Simulation summary

Task: estimate the HLE17 result for Cu$_2$Cd$_2$Ca$_3$As$_4$ [No. 164].
Answer: calculated smallest valence-to-conduction band gap at the same k-point 0.603 eV